Computed values

TiN(001)/m-HfO₂(010)/TiN(001) stack with 7.5 extra O atoms per nm², O atom (bonded to 1 Ti at 1.96 Å and 2 Hf at 2.14 to 2.17 Å; 2.8 Å from the defect's centre; 1.9 Å into the monoclinic HfO2(010) from the electrode's outer plane) at an N vacancy (in the electrode's outer plane) in a stack / LAK ΔSCF on r2SCAN geometries (remark: atoms' shifts narrowly missed their lab check; one small model of the interface; includes a wider rearrangement of the stack; atoms move off their sites; the oxide's binding energies are probably too high) / O 1s CEBE (zero at EF, scale calibrated to one measured line): 530.65 eV
low-cristobalite SiO₂ (101) facet terminated by single silanols at 4.9/nm², O atom (in C6H20HfN3O3Sn; bonded to H, Sn and Hf) of the adsorbed product of the step Sn-O-H* + Hf(NMe2)4 → Sn-O-Hf(NMe2)3* + HNMe2 (earlier: SnCl4 binds at O-H and loses Cl as HCl, then H2O replaces the grafted group's Cl with OH, releasing HCl (three times)), coverage 0.61 per nm² / r2SCAN ΔSCF on r2SCAN+rVV10 geometries (remark: its lab check passed, but had no case like this; the product may have lower forms) / O 1s binding energy (referenced to the vacuum level of the adsorbate-free surface, calibrated to one measured line): 537.72 eV / O 1s relative binding energy (substrate line set to zero): -0.25 eV / O 1s CLS in the initial-state approximation, relative to the substrate peak: 0.00 eV / final-state relaxation term in BE(O 1s) − BE(substrate O 1s): -0.25 eV
bare amorphous InGaZnO4, surface O atom (bonded to H and 2 Ga; 0.4 Å below the adsorbate-free surface's top heavy atom) beside reacted H2S (split into SH (on Zn) and H (on O)), coverage 0.86 per nm² / PBEsol ΔSCF on r2SCAN+rVV10 geometries (remark: its lab check passed, but had no case like this; one small patch, and a learned potential made the glass; other products may be lower) / O 1s binding energy (referenced to the vacuum level of the adsorbate-free surface, calibrated to one measured line): 539.21 eV / O 1s relative binding energy (substrate line set to zero): 3.13 eV
bare Ru(0001), O atom (bonded to N, and to Ru of the surface) of intact adsorbed N2O, coverage 0.99 per nm² / PBEsol ΔSCF on r2SCAN+rVV10 geometries (remark: at best metastable, as a reacted form is lower) / oxygen 1s electron binding energy below the Fermi level after calibration against a single experimental peak: 530.38 eV
HfO₂(1̄11) (monoclinic, hydroxylated, 2.3 terminal OH nm⁻² + 2.3 bridging OH nm⁻²), surface O atom (bonded to Hf, and to Hf of the adsorbate; accepting an H bond from O; level with the adsorbate-free surface's top heavy atom) beside the adsorbed product of the step O-H* + HfCp2Me2 → O-Hf(C5H5)2Me* + CH4, coverage 0.76 per nm² / HSE06 ΔSCF on r2SCAN+rVV10 geometries (remark: its lab check passed, but had no case like this; the product may have lower forms) / O 1s binding energy (referenced to the vacuum level of the adsorbate-free surface, calibrated to one measured line): 534.53 eV / O 1s relative binding energy (substrate line set to zero): -0.67 eV
adsorbate-free Cu (111) facet, O atom (in CO; bonded to C) of reacted Fe(CO)5 (split into C4FeO4 (on Cu) and CO (on Cu)), coverage 1.14 per nm² / PBEsol ΔSCF on r2SCAN+rVV10 geometries (remark: its lab check passed, but had no case like this; other products may be lower) / oxygen 1s electron binding energy below the Fermi level after calibration against a single experimental peak: 531.46 eV
fluorinated β-Ga2O3(010), with 2.9 terminal F and 8.7 bridging F per nm², surface O atom (bonded to 3 Ga; 1.6 Å below the surface's top heavy atom; one of 4 alike) / HSE06 ΔSCF on r2SCAN+rVV10 geometries (remark: its lab check passed, but had no case like this; the surface is metastable, as it has a lower form) / EB(O 1s) (E_vac = 0, calibrated to one experimental line): 537.52 eV / O 1s relative binding energy (substrate line set to zero): -0.39 eV
clean MgO(100), surface O atom (bonded to 4 Mg, and to B of the adsorbate; 0.5 Å above the adsorbate-free surface's top heavy atom) beside intact adsorbed BCl3, coverage 0.71 per nm² / PBEsol ΔSCF on r2SCAN+rVV10 geometries (remark: its lab check passed, but had no case like this; a bond of the surface opens) / O 1s binding energy (referenced to the vacuum level of the adsorbate-free surface, calibrated to one measured line): 535.95 eV / O 1s relative binding energy (substrate line set to zero): 1.91 eV
adsorbate-free Mo (110) facet, O atom (bonded to C, and to Mo of the surface; accepting an H bond from O) of intact adsorbed acetylacetone (enol), coverage 0.89 per nm² / r2SCAN ΔSCF on r2SCAN+rVV10 geometries (remark: its lab check passed, but had no case like this) / oxygen 1s electron binding energy below the Fermi level after calibration against a single experimental peak: 531.17 eV
OH-terminated 4H-SiC(0001) (one OH per surface Si atom), surface O atom (bonded to H and Si, and to Hf of the adsorbate; level with the adsorbate-free surface's top heavy atom; one of 2 alike) beside the adsorbed product of the step O-H* + HfCl4 → O-HfCl3* + HCl, coverage 1.02 per nm² / HSE06 ΔSCF on r2SCAN+rVV10 geometries (remark: its lab check passed, but had no case like this; an idealized termination; the product may have lower forms) / O 1s binding energy (referenced to the vacuum level of the adsorbate-free surface, calibrated to one measured line): 537.60 eV
clean RuAl(110), O atom (in C5MoO5; bonded to C, and to Ru of the surface; one of 2 alike) of reacted Mo(CO)6 (split into C5MoO5 (on Al and Ru) and CO (on Al and Ru)), coverage 1.00 per nm² / r2SCAN ΔSCF on r2SCAN+rVV10 geometries (remark: its lab check passed, but had no case like this; other products may be lower) / oxygen 1s electron binding energy below the Fermi level after calibration against a single experimental peak: 530.76 eV
TiN(111) with a complete O monolayer at the would-be N positions and 1/3 ML of H bound to O, surface O atom (bonded to 3 Ti; 0.1 Å below the surface's top heavy atom; one of 8 alike) / PBEsol ΔSCF on r2SCAN+rVV10 geometries (remark: its lab check passed, but had no case like this; an idealized termination) / oxygen 1s electron binding energy below the Fermi level after calibration against a single experimental peak: 530.24 eV
p(2×2)-O/Ir(111) (0.25 ML, fcc hollow), surface O atom (bonded to Ir, and to Ta of the adsorbate; 0.7 Å above the adsorbate-free surface's top heavy atom) beside intact adsorbed TaCl5, coverage 0.98 per nm² / PBEsol ΔSCF on r2SCAN+rVV10 geometries (remark: its lab check passed, but had no case like this; at best metastable, as a reacted form is lower; a bond of the surface opens) / oxygen 1s electron binding energy below the Fermi level after calibration against a single experimental peak: 530.00 eV
bare Ta(110), O atom (in C8H10O2Ru; bonded to C, and to 3 Ta of the surface; one of 2 alike) of the adsorbed product of the step Ru(dmbd)(CO)3 → Ru(dmbd)(CO)2* + CO* (dmbd = 2,3-dimethylbutadiene), coverage 0.81 per nm² / PBEsol ΔSCF on r2SCAN+rVV10 geometries (remark: its lab check passed, but had no case like this; the product may have lower forms) / oxygen 1s electron binding energy below the Fermi level after calibration against a single experimental peak: 532.35 eV
hydroxylated α-Al₂O₃(0001) slab carrying 15.3 bridging OH groups per square nanometer of surface, surface O atom (bonded to Al, and to Mo of the adsorbate; 0.6 Å above the adsorbate-free surface's top heavy atom) beside the adsorbed product of the step O-MoF5* + H2O → O-MoF4(OH)* + HF (earlier: MoF6 binds at O-H and loses F as HF), coverage 0.73 per nm² / PBEsol ΔSCF on r2SCAN+rVV10 geometries (remark: its lab check passed, but had no case like this; the product may have lower forms; less sure, as electrons probably drifted into a level that the hole pulls down) / O 1s binding energy (referenced to the vacuum level of the adsorbate-free surface, calibrated to one measured line): 536.03 eV / O 1s relative binding energy (substrate line set to zero): 1.69 eV
monoclinic ZrO₂(1̄11) hydroxylated to 4.5 bridged OH groups/nm², surface O atom (bonded to H and Zr, and to C of the adsorbate; 0.7 Å above the adsorbate-free surface's top heavy atom) beside intact adsorbed acetylacetone (enol), coverage 0.75 per nm² / HSE06 ΔSCF on r2SCAN+rVV10 geometries (remark: its lab check passed, but had no case like this; at best metastable, as a reacted form is lower; a bond of the surface opens) / O 1s binding energy (referenced to the vacuum level of the adsorbate-free surface, calibrated to one measured line): 537.44 eV / O 1s relative binding energy (substrate line set to zero): 2.80 eV
clean NiAl(110), O atom (bonded to 2 Al and Ni of the surface; one of 3 alike) of reacted O3 (split into 3 × O (on Al and Ni)), coverage 1.08 per nm² / RPBE ΔSCF on r2SCAN+rVV10 geometries (remark: its lab check passed, but had no case like this; other products may be lower) / oxygen 1s electron binding energy below the Fermi level after calibration against a single experimental peak: 529.61 eV
TiN(001)/m-ZrO₂(010)/TiN(001) stack with 5.5 extra O atoms per nm², added O atom (bonded to 5 Ti at 2.05 to 2.24 Å; 2.4 Å into the electrode from the electrode's outer plane) at interstitial O (2.4 Å into the electrode from the electrode's outer plane) in a stack / LAK ΔSCF on r2SCAN geometries (remark: atoms' shifts narrowly missed their lab check; one small model of the interface; includes a wider rearrangement of the stack; atoms move off their sites) / O 1s CEBE (zero at EF, scale calibrated to one measured line): 530.72 eV
dimerized Si(100) (2×1) with a monolayer of H, one on each dimer atom, O atom (in C5H3F6O2; bonded to C, and to Si of the surface; accepting an H bond from O) of reacted hexafluoroacetylacetone (enol) (turned into C5H3F6O2 (with H from the slab, on Si)), coverage 0.85 per nm² / r2SCAN ΔSCF on r2SCAN+rVV10 geometries (remark: its lab check passed, but had no case like this; other products may be lower) / O 1s binding energy (referenced to the vacuum level of the adsorbate-free surface, calibrated to one measured line): 537.05 eV
a-HfO₂/a-SiO₂ capacitor with TiN(001) top and bottom electrodes and an extra 1.7 O atoms per nm², O atom (bonded to 2 Si at 1.60 to 1.63 Å with an angle of 148°; 4.4 Å into the amorphous SiO2 from the electrode's outer plane) in a stack / PBEsol ΔSCF on r2SCAN geometries (remark: atoms' shifts narrowly missed their lab check; one small model of the interface; the oxide's binding energies are probably too high) / O 1s CEBE (zero at EF, scale calibrated to one measured line): 533.11 eV
clean AlN(101̄0), O atom (bonded to Mo) of intact adsorbed MoO2Cl2, coverage 1.08 per nm² / PBEsol ΔSCF on r2SCAN+rVV10 geometries (remark: its lab check passed, but had no case like this; partly dissociated, with a bond stretched by over 18%; at best metastable, as a reacted form is lower; less sure, as electrons probably drifted into a level that the hole pulls down) / O 1s binding energy (referenced to the vacuum level of the adsorbate-free surface, calibrated to one measured line): 536.29 eV
In₂O₃(111) (bixbyite, hydroxylated, bridging OH: 3.4 nm⁻²), surface O atom (bonded to 4 In; 2.2 Å below the surface's top heavy atom; one of 3 alike) / r2SCAN ΔSCF on r2SCAN+rVV10 geometries / EB(O 1s) (E_vac = 0, calibrated to one experimental line): 533.57 eV / O 1s relative binding energy (substrate line set to zero): -0.30 eV / O 1s CLS in the initial-state approximation, relative to the substrate peak: -0.44 eV / final-state relaxation term in BE(O 1s) − BE(substrate O 1s): 0.14 eV
adsorbate-free W (110) facet, O atom (bonded to 3 W of the surface; one of 2 alike) of reacted O2 (split into 2 × O (on W)), coverage 0.88 per nm² / r2SCAN ΔSCF on r2SCAN+rVV10 geometries (remark: its lab check passed, but had no case like this; other products may be lower) / oxygen 1s electron binding energy below the Fermi level after calibration against a single experimental peak: 530.50 eV
hydroxylated anatase TiO₂(001) slab with 4.7 terminally bound OH per nm² of surface / HSE06 ΔSCF on r2SCAN+rVV10 geometries (remark: the real surface's full reconstruction is left out) / vacuum-referenced O 1s XPS binding energy of the interior component at a depth of roughly 5 Å (calibrated to a single measured peak): 535.76 eV
adsorbate-free Co (0001) facet, O atom (bonded to O, and to 2 Co of the surface) of intact adsorbed O2, coverage 1.19 per nm² / PBEsol ΔSCF on r2SCAN+rVV10 geometries (remark: at best metastable, as a reacted form is lower) / oxygen 1s electron binding energy below the Fermi level after calibration against a single experimental peak: 531.06 eV
gaseous tetramethoxotin (Sn(OMe)4), O atom (bonded to C and Sn; one of 4 alike), isolated molecule / PBEsol ΔSCF on r2SCAN+rVV10 geometries / EB(O 1s) (E_vac = 0, calibrated to one experimental line): 537.48 eV / oxygen 1s core-electron binding energy shift (ΔCEBE) from O bonded to 2 H in gaseous H₂O: -2.42 eV
hydroxylated wurtzite ZnO(0001) with a bridging OH density of 5.6 × 10¹⁴ cm⁻², surface O atom (bonded to H and 2 Zn; accepting an H bond from O; 0.1 Å above the adsorbate-free surface's top heavy atom) beside the adsorbed product of the step O-H* + Hf(NMe2)4 → O-Hf(NMe2)3* + HNMe2, coverage 0.92 per nm² / PBEsol ΔSCF on r2SCAN+rVV10 geometries (remark: its lab check passed, but had no case like this; the slab has an unscreened polarization field; the slab's own field lowers the top's lines by roughly 0.2 eV against the substrate's; the product may have lower forms) / O 1s binding energy (referenced to the vacuum level of the adsorbate-free surface, calibrated to one measured line): 534.76 eV / O 1s relative binding energy (substrate line set to zero): 1.24 eV
adsorbate-free Rh (111) facet, O atom (bonded to Ru, and to 2 Rh of the surface; one of 2 alike) of intact adsorbed RuO4, coverage 1.01 per nm² / r2SCAN ΔSCF on r2SCAN+rVV10 geometries (remark: its lab check passed, but had no case like this; partly dissociated, with a bond stretched by over 18%; at best metastable, as a reacted form is lower) / oxygen 1s electron binding energy below the Fermi level after calibration against a single experimental peak: 529.57 eV
amorphous HfO₂ sandwiched between two Pt(111) electrodes, O atom (bonded to 3 Hf at 2.09 to 2.19 Å and 1 Pt at 2.14 Å; 1.9 Å into the amorphous HfO2 from the electrode's outer plane) in a stack / r2SCAN ΔSCF (remark: atoms' shifts narrowly missed their lab check; one small model of the interface; the stack has a lower, rebuilt form; the oxide's binding energies are probably too high) / O 1s CEBE (zero at EF, scale calibrated to one measured line): 529.73 eV
La-doped HfO₂/SiO₂ gate stack on Si(001), mean line of the regular O atoms inside the amorphous HfO2 in a stack / HSE06 ΔSCF (remark: one small model of the interface; includes this model's interface dipole) / depth of the O 1s core level below the Si valence band maximum, calibrated using one measured XPS peak: 529.96 eV
clean (001)-oriented C54 TiSi₂ surface, O atom (in OH; bonded to H, and to Si and Ti of the surface; donating an H bond to O) of reacted H2O2 (split into OH (on Ti) and OH (on Si and Ti)), coverage 0.64 per nm² / PBEsol ΔSCF on r2SCAN+rVV10 geometries (remark: its lab check passed, but had no case like this; the thin slab distorts; the surface is metastable, as it has a lower form; other products may be lower) / oxygen 1s electron binding energy below the Fermi level after calibration against a single experimental peak: 532.32 eV
amorphous HfO2 on amorphous InGa3Zn2O8, mean line of the regular O atoms inside the amorphous InGa3Zn2O8 in a stack / r2SCAN ΔSCF on HSE06 geometries (remark: one small model of the interface) / O 1s binding energy relative to the valence band maximum of amorphous InGa₃Zn₂O₈, calibrated to one measured peak: 528.84 eV